Calculated properties

monoclinic hafnium oxide (P2₁/c), complex formed by barium on the hafnium site and a vacancy on the oxygen sublattice, charge -1, spin 1/2, on the O site with 3 Hf at a mean 2.08 Å, about C1 symmetry, nucleus: O with 4 Hf at 2.14 to 2.29 Å, 2.14 Å from the atom with the most spin by HSE06 -> ¹⁷O hyperfine coupling (Axx + Ayy + Azz)/3 -24.9 MHz, anisotropic ¹⁷O hyperfine coupling constant b (A∥ = a + 2b) -2.23 MHz, ¹⁷O NQCC -0.90 MHz, asymmetry parameter of the electric-field-gradient (EFG) tensor 0.48, atomic spin population (Voronoi partitioning) 0.018 electrons, integrated s spin density inside the atomic PAW sphere 0.003 electrons
rutile germanium dioxide (P4₂/mnm), rhodium on the germanium site, charge +1, spin 1, about D2h symmetry, nucleus: O with 3 Ge at 1.88 to 1.91 Å, 3.45 Å from the atom with the most spin, mean of 4 alike by HSE06 -> ¹⁷O hyperfine coupling (Axx + Ayy + Azz)/3 -1.72 MHz, anisotropic ¹⁷O hyperfine coupling constant b (A∥ = a + 2b) -0.58 MHz, ¹⁷O NQCC 8.05 MHz, asymmetry parameter of the electric-field-gradient (EFG) tensor 0.08, atomic spin population (Voronoi partitioning) 0.007 electrons, spin-up minus spin-down p occupation in the atom's PAW sphere 0.006 electrons
tetragonal hafnium silicate (I4₁/amd), iron on the hafnium site, charge +1, spin 7/2, about C1 symmetry, nucleus: O with 1 Si at 1.69 Å and 1 Fe at 2.12 Å, 2.12 Å from the atom with the most spin by PBEsol on HSE06 geometries (remark: not a gapped ground state in this method) -> ¹⁷O hyperfine coupling (Axx + Ayy + Azz)/3 -16.9 MHz, anisotropic ¹⁷O hyperfine coupling constant b (A∥ = a + 2b) -8.36 MHz, ¹⁷O NQCC -5.68 MHz, atomic spin population (Voronoi partitioning) 0.652 electrons
monoclinic zirconia, silver on the zirconium site, charge 0, spin 1/2, about C1 symmetry, nucleus: O with 3 Zr at 2.08 to 2.18 Å, 2.7 Å from the atom with the most spin by PBEsol on HSE06 geometries (remark: a lower, rearranged state exists) -> ¹⁷O hyperfine coupling (Axx + Ayy + Azz)/3 -2.42 MHz, anisotropic ¹⁷O hyperfine coupling constant b (A∥ = a + 2b) -5.76 MHz, ¹⁷O NQCC 0.92 MHz, atomic spin population (Voronoi partitioning) 0.036 electrons
ordered Hf₀.₅Zr₀.₅O₂ (Pc), complex formed by nitrogen on the oxygen site and titanium on the hafnium site, polar orthorhombic phase, Hf and Zr in alternate (001) planes, charge 0, spin 1/2, on the O site with 2 Hf and 1 Zr at a mean 2.11 Å, about C1 symmetry, nucleus: O with 1 Hf at 2.10 Å, 2 Zr at 2.10 to 2.23 Å and 1 Ti at 2.32 Å, 2.69 Å from the atom with the most spin by HSE06 (remark: this charge is never the stable one) -> ¹⁷O hyperfine coupling (Axx + Ayy + Azz)/3 -19.1 MHz, anisotropic ¹⁷O hyperfine coupling constant b (A∥ = a + 2b) -6.18 MHz, ¹⁷O NQCC -2.02 MHz, asymmetry parameter of the electric-field-gradient (EFG) tensor 0.28, atomic spin population (Voronoi partitioning) 0.037 electrons, integrated s spin density inside the atomic PAW sphere 0.002 electrons
cubic yttrium oxide (Ia3̄), complex formed by a hydrogen interstitial and a hydrogen interstitial, charge +1, spin 1/2, about C1 symmetry, nucleus: O with 4 Y at 2.26 to 2.32 Å and 1 H at 2.43 Å, 2.43 Å from the atom with the most spin by PBEsol on HSE06 geometries (remark: this charge is never the stable one) -> ¹⁷O hyperfine coupling (Axx + Ayy + Azz)/3 -13.1 MHz, anisotropic ¹⁷O hyperfine coupling constant b (A∥ = a + 2b) -12.0 MHz, ¹⁷O NQCC -1.31 MHz, atomic spin population (Voronoi partitioning) 0.076 electrons
alpha-quartz silica, lead on the silicon site, charge -1, spin 1/2, about C1 symmetry, nucleus: O with 1 Si at 1.58 Å and 1 Pb at 2.13 Å, 2.13 Å from the atom with the most spin by r2SCAN on HSE06 geometries (remark: in a test radical the isotropic part was over 25% off the all-electron value) -> ¹⁷O hyperfine coupling (Axx + Ayy + Azz)/3 -121 MHz, anisotropic ¹⁷O hyperfine coupling constant b (A∥ = a + 2b) -30.6 MHz
β-Ga2O3 (C2/m), Ca on Ga's site next to Cl on O's site, charge +1, spin 1/2, on the O site with 3 Ga at a mean 1.91 Å and the Ga site with 6 O at a mean 2.00 Å, about C1 symmetry, nucleus: O with 3 Ga at 1.83 to 1.95 Å, 2.97 Å from the atom with the most spin by r2SCAN on HSE06 geometries (remark: in a test radical the isotropic part was over 25% off the all-electron value) -> ¹⁷O hyperfine coupling (Axx + Ayy + Azz)/3 -8.22 MHz, anisotropic ¹⁷O hyperfine coupling constant b (A∥ = a + 2b) -8.39 MHz
corundum (alumina), platinum on the aluminum site, charge -1, spin 1, about C3 symmetry, nucleus: O with 4 Al at 1.81 to 2.01 Å, 4.23 Å from the atom with the most spin, mean of 3 alike by HSE06 -> ¹⁷O hyperfine coupling (Axx + Ayy + Azz)/3 -2.41 MHz, anisotropic ¹⁷O hyperfine coupling constant b (A∥ = a + 2b) -0.45 MHz, atomic spin population (Voronoi partitioning) 0.005 electrons, integrated s spin density inside the atomic PAW sphere 0.001 electrons, spin-up minus spin-down p occupation in the atom's PAW sphere 0.003 electrons
wurtzite ZnO (P63mc), Ag on Zn's site next to Mg on Zn's site, charge +1, spin 1, about C1 symmetry, nucleus: O with 3 Zn at 1.96 to 2.01 Å and 1 Ag at 2.08 Å, 2.08 Å from the atom with the most spin by HSE06 -> ¹⁷O hyperfine coupling (Axx + Ayy + Azz)/3 -12.9 MHz, anisotropic ¹⁷O hyperfine coupling constant b (A∥ = a + 2b) -14.6 MHz, ¹⁷O NQCC -2.87 MHz, asymmetry parameter of the electric-field-gradient (EFG) tensor 0.16, atomic spin population (Voronoi partitioning) 0.209 electrons, integrated s spin density inside the atomic PAW sphere 0.005 electrons
zircon-type ZrSiO₄, complex formed by a vacancy on the oxygen sublattice and a vacancy on the silicon sublattice, charge -1, spin 1/2, about C1 symmetry, nucleus: O with 2 Zr at 1.92 to 2.00 Å, 2.6 Å from the atom with the most spin by HSE06 (remark: this charge is never the stable one) -> ¹⁷O hyperfine coupling (Axx + Ayy + Azz)/3 -9.25 MHz, anisotropic ¹⁷O hyperfine coupling constant b (A∥ = a + 2b) -3.69 MHz, ¹⁷O NQCC 1.71 MHz, asymmetry parameter of the electric-field-gradient (EFG) tensor 0.15, atomic spin population (Voronoi partitioning) 0.018 electrons, integrated s spin density inside the atomic PAW sphere 0.001 electrons
orthorhombic disilicon dinitride oxide (Cmc2₁), complex formed by aluminum on the silicon site and boron on the silicon site, charge 0, spin 1, about C1 symmetry, nucleus: O with 1 B at 1.44 Å and 1 Si at 1.63 Å, 2.42 Å from the atom with the most spin by HSE06 -> ¹⁷O hyperfine coupling (Axx + Ayy + Azz)/3 -16.2 MHz, anisotropic ¹⁷O hyperfine coupling constant b (A∥ = a + 2b) 3.25 MHz, ¹⁷O NQCC -6.77 MHz, asymmetry parameter of the electric-field-gradient (EFG) tensor 0.17, atomic spin population (Voronoi partitioning) 0.071 electrons, integrated s spin density inside the atomic PAW sphere 0.004 electrons
tetragonal strontium titanate (I4/mcm), chromium on the titanium site, charge +1, spin 1/2, about C1 symmetry, nucleus: O with 1 Cr at 1.78 Å, 1 Ti at 2.13 Å and 3 Sr at 2.70 to 2.80 Å, 1.78 Å from the atom with the most spin, mean of 2 alike by HSE06 (remark: some of the distortion may be the host's own) -> ¹⁷O hyperfine coupling (Axx + Ayy + Azz)/3 -2.92 MHz, anisotropic ¹⁷O hyperfine coupling constant b (A∥ = a + 2b) -13.6 MHz, ¹⁷O NQCC -4.02 MHz, asymmetry parameter of the electric-field-gradient (EFG) tensor 0.65, atomic spin population (Voronoi partitioning) 0.047 electrons, spin-up minus spin-down p occupation in the atom's PAW sphere 0.033 electrons
hexagonal La2O3 (P-3m1), F on O's site next to a vacancy of O, charge -2, spin 3/2, on the O site with 6 La at a mean 2.73 Å and the O site with 4 La at a mean 2.39 Å, about Cs symmetry, nucleus: O with 4 La at 2.35 to 2.46 Å, 5.98 Å from the atom with the most spin by DD-PBE0 on HSE06 geometries (remark: the ground state is unsure) -> ¹⁷O hyperfine coupling (Axx + Ayy + Azz)/3 -2.58 MHz, anisotropic ¹⁷O hyperfine coupling constant b (A∥ = a + 2b) -0.26 MHz, ¹⁷O NQCC -0.44 MHz, atomic spin population (Voronoi partitioning) 0.008 electrons
bixbyite indium oxide, complex formed by aluminum on the indium site and zinc on the indium site, charge 0, spin 1/2, on the In site with 6 O at a mean 2.18 Å and the In site with 6 O at a mean 2.19 Å, about C1 symmetry, nucleus: O with 1 Al at 1.91 Å and 2 In at 2.21 to 2.23 Å, 2.61 Å from the atom with the most spin by DD-PBE0 on HSE06 geometries (remark: a lower, rearranged state exists) -> ¹⁷O hyperfine coupling (Axx + Ayy + Azz)/3 -17.6 MHz, anisotropic ¹⁷O hyperfine coupling constant b (A∥ = a + 2b) -18.5 MHz, ¹⁷O NQCC -2.72 MHz, atomic spin population (Voronoi partitioning) 0.111 electrons
tetragonal rutile tin dioxide, rhenium on the tin site, charge +2, spin 1/2, about D2h symmetry, nucleus: O with 3 Sn at 2.04 to 2.07 Å, 5.67 Å from the atom with the most spin, mean of 4 alike by r2SCAN on HSE06 geometries (remark: in a test radical the isotropic part was over 25% off the all-electron value) -> ¹⁷O hyperfine coupling (Axx + Ayy + Azz)/3 -1.04 MHz, anisotropic ¹⁷O hyperfine coupling constant b (A∥ = a + 2b) -0.23 MHz
rutile TiO2 (P42/mnm), Mg on Ti's site next to interstitial H, charge 0, spin 1/2, about C1 symmetry, nucleus: O with 3 Ti at 1.93 to 1.98 Å, 2.69 Å from the atom with the most spin by PBEsol on HSE06 geometries (remark: this charge is never the stable one) -> ¹⁷O hyperfine coupling (Axx + Ayy + Azz)/3 -3.12 MHz, anisotropic ¹⁷O hyperfine coupling constant b (A∥ = a + 2b) -6.45 MHz, ¹⁷O NQCC 0.93 MHz, atomic spin population (Voronoi partitioning) 0.040 electrons